Computed values

At the RPBE level, Mg substituting for Al at the Σ3 (111)[1-10] symmetric tilt grain boundary in CsCl-type NiAl (one solute atom per 0.57 nm²) (remark: not checked against measurements) shows a segregation energy from a substitutional site in bulk NiAl (negative if bound) (most stable site) of -0.31 eV.